Simulation summary

[PET-MAD-S 1.6 (machine-learned potential)] Pb3SnS4 in R-3m, at 6 GPa: min. optical phonon freq. at Γ (imag. as negative) = 46.21 cm⁻¹
[r2SCAN+D3(BJ)-ATM] ZnCdSSe in Cm: min. optical phonon freq. at Γ (imag. as negative) = 39.97 cm⁻¹, ε∞ (isotropic average) = 5.877, static refractive index n(0) averaged over directions = 2.424
[HSE] Al4NAs3 in Amm2: min. optical phonon freq. at Γ (imag. as negative) = 66.52 cm⁻¹
[GGA-PBEsol] YInGa2N4 in I-4, -3.6% biaxial strain in the (001) plane: min. optical phonon freq. at Γ (imag. as negative) = 134.1 cm⁻¹, ε∞ (isotropic average) = 6.933, static refractive index n(0) averaged over directions = 2.633, birefringence n∥ − n⊥ relative to the optic axis = -0.015